Computed values

At the ωB97M-V/SMD//B3LYP-D4 level, the intermediate in the aqueous cleavage of the In-As bond of In(OH)2(H2O)-AsH2 (a cluster model of InAs) by water (6 further explicit waters, in pure water, hydrolysis; at this point: with the bond whole and no new group other than water on the metal) shows a Wiberg bond index of the In–As bond to the leaving group of 0.47, an IAO charge on the central In atom of 1.46 e and an IAO charge on the leaving As of 0.29 e.